DFT results

Crystal  Space group  System  Functional  Remark  Result
Ta3Mo5  I4mm  neutral Ta vacancy (next to 8 Mo and 6 Ta), 32-atom cell  r2SCAN meta-GGA  doubtful: the result may have an error that comes from the set-up or the analysis  average outward displacement of the defect's nearest neighbors -0.025 Å
ZrPd2Sb  P6_3/mmc  -  DFT (PBEsol)  -  near-Fermi-level density of states (DOS, window half-width ≈ 0.4 eV) 0.552 states/eV per atom
Nb6Mo5Rh  Immm  -  DFT (PBEsol)  -  B0 234 GPa
YInSe3  R3c  (11-20) facet, 3.5 Å slab  HSE06 hybrid DFT  -  theoretical lowest direct band-gap energy E_dir 1.714 eV